1. interstitial F in amorphous In-Ga oxide (In:Ga = 1:1): HISS (remark: a learned potential made the glass; not checked against measurements; a lower hop is often missed; one hop doesn't show how mobile it is) site-to-site standard deviation of the lowest single-hop migration barrier of F in charge state -1 0.37 eV
2. single Cl-for-O substitution in an amorphous oxide with cation composition In:Ga:Zn = 1:2:1: DD-PBE0 (remark: a learned potential made the glass; not checked against measurements; a lower hop is often missed; one hop doesn't show how mobile it is) site-to-site standard deviation of the lowest single-hop migration barrier of Cl in charge state +1 0.29 eV
3. interstitial H in amorphous In-Ga-Mg oxide (In:Ga:Mg = 1:1:1): DD-PBE0 (remark: a learned potential made the glass; not checked against measurements; only 9 of 18 sites gave a value; a larger cell would probably lower r2SCAN's barrier at some sites) SD over sites of the lowest one-hop barrier from H on a metal to a hydroxyl, charge state -1 0.58 eV
4. Cl on O's site in amorphous InGaZnO4 of low density (5.53 g/cm³): DD-PBE0 (remark: a learned potential made the glass; not checked against measurements; a lower hop is often missed; one hop doesn't show how mobile it is; the sites that gave a value needn't be typical) site-to-site standard deviation of the lowest single-hop migration barrier of Cl in charge state +1 0.47 eV
5. interstitial F in non-crystalline In-Ga oxide of metal ratio In:Ga = 2:1: DD-PBE0 (remark: a learned potential made the glass; not checked against measurements; a lower hop is often missed; one hop doesn't show how mobile it is) site-to-site standard deviation of the lowest single-hop migration barrier of F in charge state -1 0.53 eV
6. interstitial O in amorphous Ga2O3: HISS (remark: a learned potential made the glass; not checked against measurements; a lower hop is often missed) standard deviation over sites of the lowest single-hop barrier (charge -2, the spare oxide ion moves on) 0.47 eV
7. an O vacancy in amorphous In-Sn-Zn oxide (In:Sn:Zn = 1:1:1): DD-PBE0 (remark: a learned potential made the glass; not checked against measurements) standard deviation over sites of the lowest single-hop vacancy migration barrier, charge +2 0.32 eV
8. H_i defect in amorphous In-Al-Zn oxide, cation ratio In:Al:Zn = 3:1:2: HSE06 (relaxed in HSE06) (remark: a learned potential made the glass; not checked against measurements; in r2SCAN it would probably ionise first at some sites; a larger cell would probably lower r2SCAN's barrier at most sites) SD over sites of the lowest one-hop barrier from H on a metal to a hydroxyl, charge state -1 0.47 eV
9. interstitial H in non-crystalline Ga-Sn oxide of metal ratio Ga:Sn = 1:1: HSE06 (relaxed in HSE06) (remark: a learned potential made the glass; not checked against measurements; only 5 of 12 sites gave a value) SD over sites of the lowest one-hop barrier from H on a metal to a hydroxyl, charge state -1 0.26 eV
10. hydrogen-occupied oxygen vacancy (one H) in a-In-Ga-Zn-O, metal atomic ratio In:Ga:Zn = 3:2:1: DD-PBE0 (remark: a learned potential made the glass; not checked against measurements; in r2SCAN it would probably ionise first at some sites) SD over sites of the lowest one-hop barrier from H on a metal to a hydroxyl, charge state +1 0.32 eV